Computed values

Task: estimate the HSE06 on r2SCAN geometries result for a Ga atom (bonded to 4 O at 1.81 to 1.88 Å) (the highest in coupling of 3 such) in non-crystalline InGaZnO₄ formed by cooling at 3 kelvin per picosecond (undefected host, quenched structure no. 6) (remark: such values missed their lab check; a learned potential made the glass).
Answer: quadrupole coupling C_Q of ⁷¹Ga 17.1 MHz

Q: What does LAK on r2SCAN geometries give for a Ga atom (bonded to 4 O; 3.57 Å from the defect) at an O vacancy (charge +2; the missing O was bonded to 2 Ga and 1 Zn; nearest metals Ga at 1.9 Å, Ga at 2.2 Å, Zn at 2.5 Å, Ga at 3.4 Å and Ga at 3.5 Å) in Ga-Zn-O in the amorphous phase (Ga:Zn at. ratio 2:1) (remark: such values missed their lab check; a learned potential made the glass; the sign means little, as η is near 1)?
A: The quadrupole coupling C_Q of ⁷¹Ga is -8.2 MHz.

Q: What does r²SCAN give for a Ga atom (bonded to 5 O at 1.86 to 2.04 Å) in Ga-Zn-O in the amorphous phase (Ga:Zn at. ratio 5:1) (undefected host, quenched structure no. 3) (remark: such values missed their lab check; a learned potential made the glass)?
A: The quadrupole coupling C_Q of ⁷¹Ga is 18.5 MHz and the field-gradient asymmetry η is 0.75.

Q: What does r²SCAN give for a Ga atom (with a share of the trapped electrons; neighbours O at 1.89, 1.91 and 2.00 Å; nearest metal Ga at 2.54 Å; 1.4 Å from the defect) at an O vacancy (charge 0; the missing O was bonded to 3 Ga; nearest metals Ga at 1.4 Å, Ga at 1.7 Å, Ga at 2.3 Å, Ga at 3.0 Å and Ga at 3.6 Å) in amorphous form of Ga₂O₃ (remark: such values missed their lab check; a learned potential made the glass)?
A: The quadrupole coupling C_Q of ⁷¹Ga is -23.7 MHz and the field-gradient asymmetry η is 0.82.